Computed values

reaction Mo((CH3)3CN)2(N(CH3)2)2* → Mo((CH3)3CN)(N(CH3)2)2* + (CH3)3CN* on Mo(321) precovered with 3.0 N(CH3)2 per nm², surface cell area 1.67 nm² by r2SCAN+rVV10//rev-vdW-DF2 (remark: the same calculation in rev-vdW-DF2 missed its lab check on clean surfaces' barriers; the saddle has no imaginary mode on a rigid slab; it binds differently on the clean surface; the clean surface's value is doubtful) => ΔΔE_TS (covered − clean, each vs. gas phase) 5.13 eV
the reaction HI* → H* + I* on Ru(0001) precovered with 6.9 Cl per nm², 1.02 nm² cell by r2SCAN+rVV10//rev-vdW-DF2 (remark: the same calculation in rev-vdW-DF2 missed its lab check on clean surfaces' barriers; the clean surface's value is doubtful) => ΔΔE_TS (covered − clean, each vs. gas phase) 0.70 eV
reaction HCl* → Cl* + H* on Si-terminated MnP-type RhSi(011) (axes b < a < c) precovered with 8.8 Cl per nm², surface cell area 1.58 nm² by optB88-vdW//rev-vdW-DF2 (remark: the same calculation in rev-vdW-DF2 missed its lab check on clean surfaces' barriers; the saddle has no imaginary mode on a rigid slab; it binds differently on the clean surface) => ΔΔE_TS (covered − clean, each vs. gas phase) 0.54 eV
the reaction CH3OH* → CH3* + OH* on Ir(111) precovered with 1.9 (Cp) per nm², 1.61 nm² cell by r2SCAN+rVV10//rev-vdW-DF2 (remark: the same calculation in rev-vdW-DF2 missed its lab check on clean surfaces' barriers; the layer has a lower arrangement that the search missed; it binds differently on the clean surface; the clean surface's cell may differ in width) => ΔΔE_TS (covered − clean, each vs. gas phase) -0.15 eV
surface step H₂* → 2 H* over mixed Ni/Si-terminated NiSi(111) carrying 6.9 Cl per nm², surface cell area 1.16 nm² by r2SCAN+rVV10//rev-vdW-DF2 (remark: the same calculation in rev-vdW-DF2 missed its lab check on clean surfaces' barriers; DFT didn't follow the whole path; it binds differently on the clean surface) => ΔΔE_TS (covered − clean, each vs. gas phase) 0.39 eV
reaction Rh(acac)(cod)* → Rh(cyclo[CH2CH2CHCHCH2CHCHCH])(acac)* + H* on Rh(211) precovered with 5.6 Al per nm², 1.78 nm² cell, acac: acetylacetonate, cod: 1,5-cyclooctadiene by rev-vdW-DF2 (remark: this method missed its lab check on clean surfaces' barriers; the clean surface was searched harder than the layer; it binds differently on the clean surface) => ΔΔE_TS (covered − clean, each vs. gas phase) 1.14 eV
loss of CH₃ from adsorbed Al(CH₃)₂Cl, giving Al(CH₃)Cl* and CH₃*, on Al-terminated Al₃Ta(110) already carrying 8.6 CH₃ per nm², surface cell area 1.4 nm² by RPBE//rev-vdW-DF2 (remark: the layer has a lower arrangement that the search missed; the layer rearranges into a higher form than its reference, and a lower one may exist; the clean surface was searched harder than the layer; it binds differently on the clean surface; the clean surface's value is doubtful) => ΔΔE_TS (covered − clean, each vs. gas phase) 4.81 eV
reaction Co(tmeda)Cl2* → Co(CH3N(CH2)CH2CH2N(CH3)CH3)Cl2* + H* on Si-terminated CoSi2(111) precovered with 8.1 H per nm², 1.49 nm² cell, tmeda: tetramethylethylenediamine by RPBE//rev-vdW-DF2 (remark: the layer has a lower arrangement that the search missed; the barrier may be far too high, as the path may not begin at the reactant's lowest pose; the clean surface was searched harder than the layer; the clean surface's value is doubtful) => ΔΔE_TS (covered − clean, each vs. gas phase) 1.15 eV